Computed values

With PBE0@PBE, we obtain for substitutional In on the Zn site (In_Zn) in MgZnSe₂ [P3m1] (1 of 9 replaced) (remark: doubtful) a net magnetic moment of the simulation cell (spin only) of 1 μB.
Calculations on substitutional Pb on the In site (Pb_In) in InAlO₃ [R32] (1 of 8 replaced) with RPBE yield a net magnetic moment of the simulation cell (spin only) of 0.926 μB and a highest spin magnetic moment among all atomic sites of 0.195 μB.
With rSCAN, we obtain for a neutral Si vacancy (V_Si) (site 2 of 2) in SnSi₃O₈ [Cmmm] (24-atom host supercell) (remark: doubtful: the moment doesn't fit the electron count, so bands are partly filled on this k-mesh) a net magnetic moment of the simulation cell (spin only) of 2.351 μB and a highest spin magnetic moment among all atomic sites of 0.641 μB.
With DFT (PBEsol), we obtain for substitutional H on the O site (H_O) in ZnCr₂O₄ (zinc chromite) [I4₁/amd] (1 of 16 replaced) a net magnetic moment of the simulation cell (spin only) of 1 μB and a highest spin magnetic moment among all atomic sites of 3.333 μB.
With DFT (PBEsol), we obtain for substitutional P on the O site (P_O) in geikielite (magnesium titanium trioxide) (with 8.33% phosphorus) a net magnetic moment of the simulation cell (spin only) of 1 μB and a highest spin magnetic moment among all atomic sites of 0.401 μB.
With PBE+D3, we obtain for substitutional P on the S site (P_S) in rock-salt magnesium monosulfide (1 of 27 replaced) a net magnetic moment of the simulation cell (spin only) of 1 μB and a highest spin magnetic moment among all atomic sites of 0.601 μB.
With DFT (PBEsol), we obtain for Si substituting for B in calcite-type AlBO3 [R-3c] (1 in 8) a net magnetic moment of the simulation cell (spin only) of 1 μB and a highest spin magnetic moment among all atomic sites of 0.312 μB.
Calculations on a neutral Cl vacancy (V_Cl) in orthorhombic NaO₄Cl (36-atom host supercell) with DFT (PBEsol) yield a net magnetic moment of the simulation cell (spin only) of 3 μB and a highest spin magnetic moment among all atomic sites of 0.658 μB.
With r2SCAN meta-GGA, we obtain for a neutral Cl vacancy (V_Cl) in LiCl (lithium chloride) [Immm] (-2% biaxial strain in the (110) plane, 32-atom supercell) a net magnetic moment of the simulation cell (spin only) of 1 μB and a highest spin magnetic moment among all atomic sites of 0.009 μB.
With LAK, we obtain for substitutional As on the O site (As_O) (next to 1 Al and 2 Nb) in AlNbO₄ (aluminum orthoniobate) [Cmmm] (1 of 16 replaced) a net magnetic moment of the simulation cell (spin only) of 1 μB and a highest spin magnetic moment among all atomic sites of 0.414 μB.
Calculations on a neutral As vacancy (V_As) (next to 3 Al and 1 In) in Al₃InPAs₃ [Amm2] (32-atom host supercell) with HSEsol (remark: doubtful) yield a net magnetic moment of the simulation cell (spin only) of 0.500 μB and a highest spin magnetic moment among all atomic sites of 0.037 μB.
With DFT (PBEsol), we obtain for substitutional N (N_C) in a sheet of C (carbon) (with 12.5% nitrogen and +1.5% equibiaxial strain in the sheet plane) (remark: doubtful) a net magnetic moment of the simulation cell (spin only) of 0.166 μB and a highest spin magnetic moment among all atomic sites of 0.021 μB.